Simulation summary

| crystal | space group | system | theory | substitution energy [eV] |
|---|---|---|---|---|
| β-KSiH3 | Pnma | Ga substituting for Si, 1 in 8 | r2SCAN meta-GGA | 0.7 |